Co3Ge2(11-20) surface [P-6m2, No. 187], 5.8 Å thick film by GGA-PBE => work function Φ 4.62 eV
Ga3AsSb2 [P3m1, No. 156], Mg-for-Ga substitution (next to 1 As and 3 Sb), substituted fraction x = 1/12 by revPBE => density of states within about 0.4 eV of the Fermi energy 0.136 states/eV per atom
HfWO4 [P2_1, No. 4] by GGA-PBEsol => cell parameter a 5.036 Å, length of lattice vector b 5.006 Å, unit cell dimension c 5.267 Å
AlBN2 [P3m1], (11-20) surface, 4.3 Å film by GGA-PBEsol => surface energy γ 1.61 J/m^2
zinc-blende gallium monoarsenide by GGA-PBE => cell parameter a 5.749 Å, avg. NN distance rNN 2.489 Å, average distance d_avg from As to the 4 nearest atoms 2.489 Å; vs lab value: a = 5.653 Å (zincblende, table headed low temperature)
zinc-blende SiGe(110) surface [F-43m, No. 216], 5.9 Å film with H-terminated surfaces by PBE+D2 => ionization energy 4.70 eV
Ti2Sn2S7Te [Pm, No. 6], neutral S on the Sn site (site 2 of 2), 24-atom simulation cell, with respect to the elemental phases by PET-OMat-S (machine-learned potential) (remark: doubtful: it includes the strain energy of another functional's geometry) => formation energy E_f 2.57 eV
CuPt-ordered InAlP2(11-20) surface, 4.0 Å thick film by GGA-PBEsol => calculated electronic band gap 1.96 eV; vs lab value: Al0.5In0.5P (alloy, F-43m): smallest direct gap = 2.61 eV (film, 6e+17 carriers per cm³, p-type cladding layer in laser structure, photoreflectance)
MgZn2Si3N6 [Cm] by PET-OMAD-S+D3(BJ) (machine-learned potential) => VRH shear modulus G 88.95 GPa, Young's modulus (Voigt–Reuss–Hill average) 229.3 GPa, maximum phonon frequency at Γ (simulation cell) 1029 cm⁻¹, enthalpy of mixing ΔH_mix from the R3m end members ZnSiN2 and MgSiN2 -8.538 meV atom⁻¹
face-centered cubic elemental ruthenium by LDA => cell parameter a 3.738 Å, volumetric mass density 12.85 g/cm3, avg. NN distance rNN 2.643 Å, shortest interatomic distance 2.643 Å; vs lab value: Ru (P63/mmc): density = 12.36 g/cm³ (298 K, X-ray)
AgCu4Al5(010) surface [Cm, No. 8], 8.2 Å thick film by PBEsol+D3(BJ) (remark: doubtful: it includes the strain energy of another functional's geometry) => surface energy γ 1.98 J/m^2
Nb2MoWSe8, two-dimensional (2D) nanosheet by rev-vdW-DF2 => ΔHf -0.63 eV per atom
CdPb(11-20) surface [R-3m, No. 166], 10.1 Å thick film by GGA-PBEsol => work function Φ 3.92 eV
LaYAl2O6 [R32, No. 155], neutral La on the Y site, 40-atom supercell by SCAN => calculated largest spacing between adjacent energy levels near the Fermi level 5.004 eV, calculated highest occupied to lowest unoccupied eigenvalue gap 5.004 eV
CuPt-ordered GaAlAs2 [R3m] by HSEsol => calculated minimum direct band gap 1.403 eV
PbSnSe2(100) surface [P4/nmm, No. 129], 8.7 Å thick film by r²SCAN => calculated minimum direct band gap 1.092 eV